* orthorhombic HfSnGe2O8 (100) [Imm2], 9.8 Å slab: HSE average nearest-neighbor distance 1.876 Å, slab thickness between the outermost nuclei 9.022 Å, minimum nearest-neighbour distance 1.775 Å